DFT results

BaMg₂GaSi (space group I4mm) was studied in r²SCAN, where its plasma frequency equals 3.68 eV, its rms Fermi velocity equals 6.50 ×10⁵ m/s, its resistivity times mean free path equals 24.3 ×10⁻¹⁶ Ω m², its lowest plasma frequency equals 2.83 eV, its highest plasma frequency equals 4.04 eV and its resistivity times mean free path along best axis equals 21.2 ×10⁻¹⁶ Ω m².